When Sr2CaSe3 (P-3m1, no. 164) is calculated with r²SCAN+rVV10, the energy above the convex hull is 9 meV atom⁻¹, the atomisation energy per atom is 4.73 eV per atom and the density is 4.34 g/cc.

We ran r2SCAN meta-GGA on K2MgSiO4 (Pca21) and found that its energy above the convex hull is 0.0 meV atom⁻¹, its atomisation energy per atom is 5.10 eV per atom and its density is 2.78 g/cc.